{"formula": "Sc2Hf2O7", "sg": "No. 12", "xc": "HSE06", "calculated energy band gap [eV]": 6.07}
{"formula": "Sr2PdSnO6", "sg": "No. 14", "xc": "r²SCAN", "average Bader volume of Sr [Å³]": 15.6, "average Bader volume of Pd [Å³]": 10.8, "average Bader volume of Sn [Å³]": 9.6, "average Bader volume of O [Å³]": 12.7}
{"formula": "LaCo5", "sg": "No. 65", "xc": "r²SCAN", "lanthanum site moment [Bohr magnetons]": -0.25}
{"formula": "SrCo(PO4)2", "sg": "No. 12", "xc": "r2SCAN+U", "cobalt 3d occupation number per atom": 6.9, "Co 3d-band center vs. VBM (occupied states) [eV]": -3.63, "phosphorus 3p occupation number per atom": 1.0, "P 3p-band center vs. VBM (occupied states) [eV]": -5.07, "oxygen 2p occupation number per atom": 5.0, "O 2p-band center vs. VBM (occupied states) [eV]": -2.95}